{"formula": "the gas-phase dissociative ionization e⁻ + SiCl(SH) → Si(SH) + Cl⁺ + 2 e⁻", "xc": "PBE0-D3(BJ)//ωB97X-D3(BJ)", "remark": "not checked against measurements", "thermochemical threshold energy at 0 K [eV]": 17.27}
{"formula": "the gas-phase dissociative electron attachment e⁻ + CuMe2 → CuMe + CH3⁻", "xc": "B2GP-PLYP-D3(BJ)//ωB97X-D3(BJ)", "remark": "not checked against measurements; the double hybrid and the other functionals disagree", "thermochemical threshold energy at 0 K [eV]": 0.46}
{"formula": "InGaZnO4 in a low-density amorphous state at 5.53 g/cm³", "case": "O atom (bonded to 1 In and 3 Zn; 2.92 Å from the defect) at an O vacancy (charge +2; the missing O was bonded to 1 In, 1 Ga and 1 Zn; nearest metals Zn at 2.4 Å, In at 2.5 Å, Ga at 2.7 Å, Zn at 3.0 Å and In at 3.2 Å)", "xc": "DFT-r2SCAN", "remark": "not checked against measurements; a learned potential made the glass; without the cell's charged background, about 0.2 eV higher per unit of positive charge; with the core hole its sign may differ", "initial-state O 1s binding-energy shift (relative to its element's mean in the defect-free film) [eV]": 0.32, "initial-state O 1s binding-energy shift (relative to the same atom without the defect) [eV]": 0.36}
{"formula": "amorphous SiO2 with 4.1 OH/nm²", "case": "reaction OH* + PhCOOH → C7H5O2* + H2O (PhCOOH = benzoic acid), 1.45 nm² slab cell, gas phase at 10 Pa", "xc": "transition-state theory on rev-vdW-DF2//r2SCAN+rVV10", "remark": "this method missed its lab check on sticking probabilities; an unconfirmed saddle; one patch of a glass that a learned potential made; the slab has a lower form; with estimated vibrations", "Arrhenius activation energy of the reaction from the adsorbed state (250 °C) [eV]": 1.20, "log10 of the rate constant of the reaction from the adsorbed state in s⁻¹ (250 °C)": 2.9, "log10 of the reverse rate constant in s⁻¹ (250 °C)": 6.8, "log10 of the reaction probability per collision (250 °C)": -4.2}
{"formula": "monoclinic hafnia", "case": "Ti–H defect pair (Ti_Hf–H_i), charge 0, spin 1/2, about C1 symmetry, nucleus: O with 1 H at 1.80 Å, 2 Hf at 2.05 to 2.11 Å and 1 Ti at 2.09 Å, 2.09 Å from the atom with the most spin", "xc": "DFT-HSE06", "isotropic ¹⁷O hyperfine coupling a [MHz]": 3.33, "axial ¹⁷O hyperfine coupling b (A∥ = a + 2b) [MHz]": -1.84, "quadrupole coupling eQVzz/h of ¹⁷O [MHz]": -1.06, "field-gradient asymmetry η": 0.79, "net spin on the atom (in its Voronoi cell) [electrons]": 0.012, "net p spin on the atom (in its PAW sphere) [electrons]": -0.001}
{"formula": "amorphous MoO3 with an OH density of 4.1 nm⁻², as a model of native Mo oxide", "case": "MoO2Cl2 adsorbed on a full inhibitor layer of aniline (bound by aniline + OH* → C6H6N* + H2O; 2.7 per nm²), lateral cell area: 1.46 nm²", "xc": "r2SCAN+rVV10", "remark": "one patch of a glass that a learned potential made", "shortest distance from the molecule's Mo to the surface's O [Å]": 2.25, "height of the precursor's Mo above the undisturbed layer's top heavy atom [Å]": -3.3, "net Bader charge of the adsorbed molecule [e]": -0.08}
{"formula": "Cl_O in free-standing monolayer SnO", "xc": "DFT-HSE06", "remark": "the same atoms are lower as another defect; such sites, shapes and spins missed their lab check", "net spin moment (charge -2) [μB]": 1, "distance from the Cl atom to its nearest neighbour, Sn (charge -2) [Å]": 2.62, "Bader charge of the Cl atom (charge -2) [e]": -0.71}
{"formula": "4H-silicon carbide", "sg": "P63mc", "case": "vacancy–H defect pair (V_Si–H_i), 4H polytype, charge -1, C3v symmetry, local vibrational mode: the 2nd highest of 3, a bend or wag of H across its bond to C, 2-fold degenerate", "xc": "DFT-r2SCAN", "remark": "the ground state's spin is unsure", "share of the mode's kinetic energy (on the defect's H)": 0.70, "share of the mode's kinetic energy (on a C 1.10 Å from the defect's H)": 0.23}
{"formula": "the reaction Co(acac)2(g) + H2(g) → Co(s) + 2 CH3CCH(g) + C2H4(g) + 2 CO(g) + 2 H2O(g)", "case": "acac: acetylacetonate", "xc": "RPBE//rev-vdW-DF2", "remark": "this method missed its lab check, putting depositions too far uphill", "electronic reaction energy [eV]": 4.74, "reaction free energy with each gas at 1 bar (200 °C) [eV]": 0.36, "reaction free energy with each gas at 1 bar (300 °C) [eV]": -0.49, "reaction free energy with each gas at 1 bar (400 °C) [eV]": -1.32}
{"formula": "clean Ir(111)", "case": "C atom (bonded to 3 H and C; C-C 1.52 Å) of intact adsorbed Ru(EtCp)2, adsorbed at a surface density of 0.98 × 10¹⁴ per cm²", "xc": "RPBE ΔSCF on r2SCAN+rVV10 geometries", "remark": "its lab check passed, but had no case like this; partly dissociated, with a bond stretched by over 18%; at best metastable, as a reacted form is lower; the hole is probably overscreened in this small cell", "core-level C 1s binding energy (from the Fermi level, calibrated to one measured line) [eV]": 284.72}
{"formula": "germanium-I", "case": "F–H defect pair (F_i–H_i), lowest formation energy configuration for each q", "xc": "DFT-HSE06", "change in formation energy at a hydrostatic volume change of -1.5% (charge 0) [meV]": 136, "change in formation energy at a hydrostatic volume change of +1.5% (charge 0) [meV]": -130, "change in formation energy at -2% biaxial strain in the (001) plane in the most favourable orientation (charge 0) [meV]": 234, "change in formation energy at +2% biaxial strain in the (001) plane in the most favourable orientation (charge 0) [meV]": -226, "change in formation energy at -1% strain under uniaxial stress along [110] in the most favourable orientation (charge 0) [meV]": 43, "change in formation energy at +1% strain under uniaxial stress along [110] in the most favourable orientation (charge 0) [meV]": -72}
{"formula": "amorphous In-Ga-Zn-O (In:Ga:Zn = 1:3:2)", "case": "O atom (neighbours Ga at 1.81 Å (which has 4 O), In at 2.11 Å (5 O), In at 2.34 Å (5 O); 2.06 Å from the defect) at an O vacancy (charge +2; the missing O was bonded to 1 In, 1 Ga and 1 Zn; nearest metals Zn at 1.7 Å, Ga at 2.0 Å, In at 2.3 Å, Ga at 2.6 Å and Ga at 2.8 Å)", "xc": "r2SCAN with half a core hole", "remark": "such values missed their lab check; a learned potential made the glass", "shift of the onset of the O K-edge absorption (relative to the same atom without the defect) [eV]": 0.01, "shift of the centroid of the O K-edge absorption (relative to the same atom without the defect) [eV]": -0.23}